Simulation summary

Compound  Space group  Functional  ΔE$_f$ [eV per atom]
tetragonal Ag$_5$Cu$_4$  No. 139  r2SCAN meta-GGA  0.1